crystal, symmetry, case, functional, remark, result
Y5Se5S2, C2/m, "Te substituting for S, 1 in 6", HSE12, -, DOS within ~0.4 eV of E_F 0.128 states/eV per atom
Mg3Pd, P6_3cm, "neutral point defect Mg_Pd, simulation box of 24 atoms", optB88-vdW, -, DOS within ~0.4 eV of E_F 0.401 states/eV per atom
HfMoN2, Pnma, -, r²SCAN+SOC, -, DOS within ~0.4 eV of E_F 0.253 states/eV per atom
Ca5Ge3, I4/mcm, "Si substituting for Ge (8-fold site), 1 in 12", PBEsol, -, DOS within ~0.4 eV of E_F 0.537 states/eV per atom
BiCoLa2Zn, P4/mmm, -, HSE06, -, DOS within ~0.4 eV of E_F 0.304 states/eV per atom
Ta2GaC MAX phase, P63/mmc, "Re substituting for Ta, 1 in 16", r²SCAN+SOC, -, DOS within ~0.4 eV of E_F 0.356 states/eV per atom
Si3C2Ge, Pmn21, "neutral Si-on-Ge antisite, 24-atom cell", PBEsol, -, DOS within ~0.4 eV of E_F 0.126 states/eV per atom
Ag2Ga2La3NiSn, Amm2, -, PBEsol, -, DOS within ~0.4 eV of E_F 0.666 states/eV per atom
CdIr7, Immm, -, BEEF-vdW, -, DOS within ~0.4 eV of E_F 0.952 states/eV per atom
BN2Zr4, P2_1/m, "point defect As_N, site fraction 1/8", MVS, -, DOS within ~0.4 eV of E_F 0.397 states/eV per atom
CuMn5S8, I-4m2, -, optB88-vdW, -, DOS within ~0.4 eV of E_F 0.686 states/eV per atom; spin polarization near E_F -41.60 %; maximum spin magnetic moment on a single atom 3.391 μ_B
AlCLu, P2_1/m, -, r²SCAN+SOC, -, DOS within ~0.4 eV of E_F 0.120 states/eV per atom
Pt3Rh, I4/mmm, "point defect Ir_Rh, site fraction 1/8", r²SCAN+rVV10, -, DOS within ~0.4 eV of E_F 1.506 states/eV per atom
AgAu5Si, P4/mmm, -, PBEsol, -, DOS within ~0.4 eV of E_F 0.300 states/eV per atom
Au2Pd7, P-31m, "neutral point defect Au_Pd (next to 2 Au and 10 Pd), simulation box of 27 atoms", PBEsol, -, DOS within ~0.4 eV of E_F 1.355 states/eV per atom
AgGa8Mg2, P4/mmm, "neutral point defect v_Ga (site 2 of 3), simulation box of 33 atoms", HSE06, -, DOS within ~0.4 eV of E_F 0.318 states/eV per atom
Mo2Nb2S7Se, Pm, "neutral point defect v_S (site 6 of 7), simulation box of 24 atoms", rev-vdW-DF2, -, DOS within ~0.4 eV of E_F 0.482 states/eV per atom
GeSSc2, R-3m, -, r²SCAN+rVV10, -, DOS within ~0.4 eV of E_F 0.262 states/eV per atom
PtPd5GeSi2, Amm2, "Zn substituting for Pd (site 3 of 3), 1 in 20", r2SCAN, -, DOS within ~0.4 eV of E_F 0.176 states/eV per atom
Al3Cu2, P-3m1, "point defect Rh_Cu, site fraction 1/18", HSE06, -, DOS within ~0.4 eV of E_F 0.203 states/eV per atom
Al2MoN2Zr3, P3m1, "point defect Hf_Zr (site 1 of 3), site fraction 1/12", r2SCAN, -, DOS within ~0.4 eV of E_F 0.413 states/eV per atom
Cu4DyIn, F-43m, "point defect Ag_In, site fraction 1/4", HSE06, "doubtful: the cells may be in different spin or electronic states, so their differences needn't come from the stated change", DOS within ~0.4 eV of E_F 0.273 states/eV per atom; spin polarization near E_F -5.89 %; net spin magnetic moment per cell 20.33 μ_B; maximum spin magnetic moment on a single atom 5.043 μ_B
ordered RhGe0.75Si0.25, Pm, "point defect Al_Ge (site 3 of 3), site fraction 1/12", PBEsol, -, DOS within ~0.4 eV of E_F 0.420 states/eV per atom
Cu3Hg4Pt, Pmmm, -, LDA, -, DOS within ~0.4 eV of E_F 0.304 states/eV per atom
In2CuMnS4, I-42m, "neutral In vacancy, 32-atom cell", r2SCAN, -, DOS within ~0.4 eV of E_F 0.173 states/eV per atom; spin polarization near E_F -33.40 %; net spin magnetic moment per cell 19.59 μ_B; maximum spin magnetic moment on a single atom 4.307 μ_B
Mo3NbTa4, Pmmm, -, PBEsol, -, DOS within ~0.4 eV of E_F 0.918 states/eV per atom
Nb2Se5Te3W2, P1, -, SCAN+rVV10, -, DOS within ~0.4 eV of E_F 0.488 states/eV per atom
Sn2Cd6TeSSe6, Amm2, -, BEEF-vdW, -, "DOS within ~0.4 eV of E_F 0.172 states/eV per atom; energy of mixing ΔE_mix (reference states: SnCd3SSe3 and SnCd3TeSe3, both in space group I4mm) 0.571 meV atom⁻¹"
C3HfNb2, P-3m1, "point defect Zr_Nb, site fraction 1/8", PBEsol, -, DOS within ~0.4 eV of E_F 0.295 states/eV per atom
Al3Ir2Rh, P4/mmm, "neutral point defect v_Rh, simulation box of 24 atoms", HISS, -, DOS within ~0.4 eV of E_F 0.167 states/eV per atom
CuPd3Y4, Pmm2, -, HSE06, -, DOS within ~0.4 eV of E_F 0.555 states/eV per atom
Hf4S5Se2Te, Cm, "neutral point defect v_Hf (next to 3 S, 1 Se and 2 Te), simulation box of 24 atoms", OFR2, "doubtful: the average over energy may be far from the value at the Fermi level itself, and can even change the other way", DOS within ~0.4 eV of E_F 0.042 states/eV per atom